Calculated properties

Compound; Space group; Theory; Remark; Total magnetic moment per atom [μ_B/atom]
AcTiO3; Pnma; r²SCAN; the magnetic order is undecided; 0.00
La8Ac3TlPo12; P-3m1; r²SCAN; -; 0.00
CaLaMoO6Ti; P2_1; r2SCAN+U; -; 0.00
CsTaI6; C2/c; r2SCAN+rVV10; -; 0.00
Na3SbTe3; P213; r2SCAN+rVV10; -; 0.00
Ru4Sc3Sn; Im-3m; r²SCAN; -; 0.00
GaGe2La2; C2/m; r²SCAN; -; 0.00
FeMg4Rh5; P4/mmm; r²SCAN; -; 0.46
CaO2; Pa-3; r²SCAN; -; 0.00
hexagonal Li2O2; P6_3/mmc; rev-vdW-DF2; -; 0.00
CoTe; F-43m; r2SCAN+rVV10; -; 0.00
Cs2SnTe3; C2/m; r2SCAN+rVV10; -; 0.00
AuGeLi; P6_3/mmc; PBEsol; -; 0.00
Be2CdTe3; Cc; r2SCAN+rVV10; -; 0.00
Cu2S4W; P-42c; r2SCAN+rVV10; -; 0.00
AlCo2Ge2; P-4c2; r2SCAN+rVV10; -; 0.20
ScSe3Si; R-3; r2SCAN+rVV10; -; 0.00
ZnTeSe2; I-43m; r²SCAN; -; 0.00
B2LaRh3; P6/mmm; r²SCAN; -; 0.00
Ba2LuTaS6; P21/c; HSE06; -; 0.00
Au2CsIn3; R-3m; r²SCAN; -; 0.00
Mg2Y; Fd-3m; r²SCAN; -; 0.00
Ba6O11PdTi2; Immm; r2SCAN+rVV10; -; 0.00
CsSnH3; R3m; r2SCAN+rVV10; -; 0.00